Calculated properties

Formula & System & Theory & Lowest Wiberg index of any antimony–fluorine bond & Sb–F Wiberg bond index (highest value) & Sb–oxo Wiberg bond index & Bond order between antimony and coordinated OH⁻ from Wiberg analysis \\
\hline
aqueous species SbOF4(OH)²⁻ & six-coordinate octahedral, total spin 0 & ωB97M-V/SMD//B3LYP-D4 with no outer waters & 0.43 & 0.44 & 0.98 & 0.58 \\